Calculated properties

At the r2SCAN+rVV10 level, a freestanding anatase-phase (I41/amd) TiO2 nanosheet with (101) faces and 6 cation layers (2×1 cell, bare, doped with 1 Zn for Ti and 1 O vacancy per 39 Å² cell, dopants in the outermost cation layer) (remark: this method missed its lab check) shows a segregation energy from the film center, negative if favorable of -1.152 eV per Zn.